FeB₂ (iron diboride) (space group Pnma), temperature: 900, doping: 20 by a constant relaxation time in r2SCAN → thermopower at 900 K for electron doping of 10²⁰ cm⁻³ within the constant scattering time approximation -428 μV/K, S (p-type, 10²⁰ cm⁻³, 900 K, constant τ) 375 μV/K